compound  case  functional  remark  result
B diffusion along the W Σ13(510)[001] symmetric tilt GB (bcc)  -  RPBE  the same calculation in r2SCAN missed its lab check  migration barrier of the interstitial B (along [001]) 2.90 eV; migration barrier of the interstitial B (along [1-50]) 4.11 eV
B transport along the Σ5 (001) twist grain boundary in fcc Rh  -  GGA-PBEsol  the same calculation in r2SCAN missed its lab check; may depend on the cell's width  migration barrier of the interstitial B (along [-130]) 1.47 eV
B diffusion along the coherent interface of Rh(111) with Ru(0001)  matched at 1:1 surface cells, rotated by 0°, Ru strained by -0.6% and -0.6%  GGA-PBEsol  the same calculation in r2SCAN missed its lab check; an idealized interface  migration barrier of the interstitial B (along [-101]) 2.24 eV; migration barrier of the interstitial B (along [1-21]) 2.24 eV
B diffusion along the coincidence interface of Rh(111) with Ta-terminated WC-type TaN(0001)  16:13 heterointerface supercell, azimuthal angle 13.9°, misfit strain of 1.5% and 1.5% accommodated in TaN  r²SCAN  this method missed its lab check; an idealized interface  migration barrier of the interstitial B (along [-101]) 1.90 eV; migration barrier of the interstitial B (along [1-21]) 1.90 eV